DFT results

## monoclinic HfO2 [P21/c], Ag on Hf's site, net spin 0 μB at charge -1 and 1 μB at charge -2
HSE06 results
remark: such barriers missed their lab check, and real ones can be far lower
ΔEb for electron capture, q = -1 (classical, from potential energy curves along the configuration coordinate): 1.28 eV
electron capture barrier from Marcus theory (initial charge state -1): 1.20 eV